monoclinic gallia, N–Be complex (N_O–Be_Ga) by HSE06 hybrid DFT (remark: Be_Ga–N_O(+4) has rearranged away from the named sites; Be_Ga–N_O(+4) may not be converged; the host may rearrange around Be_Ga–N_O(+4)) => metastable (+4/+5) thermodynamic transition level above the valence band edge 0.34 eV, metastable (+4/+5) thermodynamic transition level below the conduction band edge 3.84 eV
molybdenum dinitride (MoN₂) (P6₃/mmc, no. 194), vacancy on the N sublattice (V_N), equilibrated with the crystal's decomposition phases by r²SCAN with HSE06 band edges => formation energy with the Fermi level at midgap 2.40 eV
CaGe(PO4)2 (C2/m), (101) surface, ending in 2 O over 2 O and P, from the bulk band edges by r2SCAN meta-GGA => CBM depth below vacuum 2.85 eV
RbTi₂Br₉ (P2/c, no. 13), substitutional Al impurity at the Ti site (Al_Ti), equilibrated with the crystal's decomposition phases by r²SCAN+rVV10 with HSE06 band edges (remark: further charges may be stable) => E_f(q = 0, EF = E_VBM) 1.66 eV, E_f(q = -1, EF = E_VBM) 2.89 eV